Computed values

Compound  Case  Method  Remark  Polar displacement of the cations relative to the anions in the film's middle (in-plane magnitude) [Å]  Polar displacement of the cations relative to the anions in the film's middle (out-of-plane magnitude) [Å]
free-standing ZrO2 slab (parent phase: tetragonal P42/nmc, orientation: (101), cation layers: 8)  indices w.r.t. 3.6×3.6×5.2 Å cell, O swapped for 2 F on both sides, 4× per side per 45 Å²  r2SCAN+rVV10  not checked against measurements; it may have no barrier to the lower form; only metastable  0.026  0.009
a free-standing (-101) film of 6 cation layers cut from monoclinic (P21/c) HfO2  bare  r2SCAN+rVV10  not checked against measurements  0.064  0.000